| Compound | System | Functional | Remark | Isotropic hyperfine parameter A_iso of ¹⁴N [MHz] | Axial part b of the ¹⁴N hyperfine interaction (A∥ = a_iso + 2b) [MHz] |
|---|---|---|---|---|---|
| wurtzite aluminum nitride | Si_Al–Li_Al pair, charge 0, spin 1/2, about C1 symmetry, nucleus: N with 3 Al at 1.88 to 1.89 Å and 1 Li at 2.36 Å, with the most spin | r²SCAN on HSE06 geometries | in a test radical the isotropic part was over 25% off the all-electron value | 41.1 | 32.5 |